Simulation summary

The band of the antisymmetric B-H stretch of BH2 bonded to Ge and Si (one mode per cell) at the reacting site after the step BH3(g) + H* → BH2* + H2(g) (at a surface Ge atom next to Si) on hydrogen-terminated Si(001) 2×1 surface (2.4 nm² surface cell) was studied in rev-vdW-DF2 (remark: the product may have lower forms), where its mean length of the stretching bonds equals 1.198 Å.